{"formula": "K2Cd2STe2", "sg": "C2/m", "xc": "HISS+SOC", "calculated maximum bandgap in the neighbourhood of the Fermi energy [eV]": 2.479, "calculated energy separation between the highest filled and lowest empty states [eV]": 2.479}
{"formula": "Ra2CaSeO6(1 1 0)", "sg": "Fm-3m", "case": "thickness t = 5.9 Å", "xc": "HSE06", "calculated Eg [eV]": 2.87}
{"formula": "KLi2AsBr6", "sg": "R-3", "xc": "PBEsol", "C13 [GPa]": 5.95, "C33 [GPa]": 18.19, "C44 [GPa]": 4.74, "νH": 0.265, "longitudinal sound speed in the polycrystalline material [km s⁻¹]": 2.664, "aggregate shear-wave velocity VS [km s⁻¹]": 1.507}
{"formula": "Cu2CdGeS3Te", "sg": "Cm", "case": "As replacing S (site 1 of 2), 1-in-12 replacement", "xc": "r2SCAN", "a [Å]": 8.084, "b-axis lattice constant [Å]": 7.939, "cell parameter along the c axis [Å]": 6.733, "mean dopant-site bond length (CN = 4) [Å]": 2.409, "atomic volume change ΔΩ/Ω0 [%]": 0.843}
{"formula": "La2Mn3RhP4", "sg": "P-4m2", "case": "Cu replacing Mn (site 3 of 3), 1-in-9 replacement", "xc": "r2SCAN", "remark": "doubtful: the cells may be in different spin or electronic states, so their differences needn't come from the stated change", "mean density of states in a window of roughly ±0.4 eV centred on EF [states/eV per atom]": 0.597, "cell spin magnetic moment [μ_B]": 29}
{"formula": "MgIr8", "sg": "I4/mmm", "xc": "HSEsol", "calculated Eg [eV]": 0.00}
{"formula": "Nb3S4", "sg": "P63/m", "case": "P replacing S (6-fold site), 1-in-16 replacement", "xc": "r2SCAN", "mean density of states in a window of roughly ±0.4 eV centred on EF [states/eV per atom]": 0.387}
{"formula": "Ti2HfCN2", "sg": "P-3m1", "xc": "r2SCAN", "enthalpy of formation [eV/atom]": -1.64}
{"formula": "Sr5Sn3", "sg": "Fmmm", "case": "neutral Sn self-interstitial, 32 atoms/cell", "xc": "r²SCANh", "remark": "doubtful", "calculated maximum bandgap in the neighbourhood of the Fermi energy [eV]": 0.233, "calculated energy separation between the highest filled and lowest empty states [eV]": 0.233}
{"formula": "WVMo2Se8", "sg": "Cm", "xc": "rev-vdW-DF2", "calculated Eg [eV]": 0.00}
{"formula": "Ba2PdCuAl6", "sg": "R-3m", "case": "Ca substituting for Ba, 1 in 8", "xc": "r2SCAN", "mean density of states in a window of roughly ±0.4 eV centred on EF [states/eV per atom]": 0.270}
{"formula": "Ag4Sn(1 0 1)", "sg": "I4/m", "case": "thickness t = 10.6 Å", "xc": "r²SCAN+D3(BJ)+SOC", "remark": "doubtful", "electron work function [eV]": 4.09}
{"formula": "ThPtAl", "sg": "P-62m", "xc": "r2SCAN", "calculated Eg [eV]": 0.00}
{"formula": "ScHfPd6", "sg": "P4/mmm", "case": "Ni replacing Pd (next to 4 Hf and 8 Pd), 1-in-24 replacement", "xc": "PBEsol", "ΔE_sub [eV]": 0.63}
{"formula": "Mg2SiTe4", "sg": "I-42m", "case": "neutral Mg vacancy, 56-atom cell, from the pure elements", "xc": "HSE06", "remark": "doubtful: it includes the strain energy of another functional's geometry", "ΔEf [eV]": 4.26}
{"formula": "K2AgCuF6", "sg": "I4/mmm", "case": "neutral F vacancy, 30-atom cell", "xc": "LDA", "mean density of states in a window of roughly ±0.4 eV centred on EF [states/eV per atom]": 0.308}
{"formula": "Rh8Ni(1 1 0)", "sg": "I4/mmm", "case": "thickness t = 11.3 Å", "xc": "r2SCAN", "average nearest-neighbour interatomic distance [Å]": 2.600, "geometric slab thickness excluding atomic radii [Å]": 9.267, "shortest interatomic distance d_min [Å]": 2.566}
{"formula": "Hf3Ta2S5Se5", "sg": "P3m1", "case": "I replacing S (site 1 of 5), 1-in-15 replacement", "xc": "r2SCAN", "mean density of states in a window of roughly ±0.4 eV centred on EF [states/eV per atom]": 0.308}
{"formula": "Hf2WTiTe8", "sg": "C2/m", "xc": "LDA", "remark": "doubtful: it includes the strain energy of another functional's geometry", "enthalpy of formation [eV/atom]": -0.52}
{"formula": "Ca2Pd3", "sg": "Cmce", "xc": "PET-OMat-S (machine-learned potential)", "frequency of the lowest Γ-point optical mode (negative values denote imaginary frequencies) [cm-1]": 28.54}
{"formula": "La2NiAl4Ge2", "sg": "I4/mmm", "xc": "WC", "mean density of states in a window of roughly ±0.4 eV centred on EF [states/eV per atom]": 0.456}
{"formula": "Ba4ZnIn2", "sg": "I4/mmm", "xc": "optB88-vdW", "mean density of states in a window of roughly ±0.4 eV centred on EF [states/eV per atom]": 0.922}
{"formula": "L12 TaCo3", "sg": "Pm-3m", "case": "Pb substituting for Ta, 1 in 8", "xc": "SCAN+rVV10", "remark": "doubtful: it includes the strain energy of another functional's geometry", "ΔE_sub [eV]": 3.44}
{"formula": "Na4UO5(0 0 1)", "sg": "I4/m", "case": "thickness t = 6.9 Å", "xc": "PBEsol+U", "ionization potential [eV]": 3.97}